NiSe [P42/mnm], (110) surface, 9.1 Å thick film
functional: hybrid DFT (HSE06)
average DOS within approximately ±0.2 eV of the Fermi level: 0.592 states/eV per atom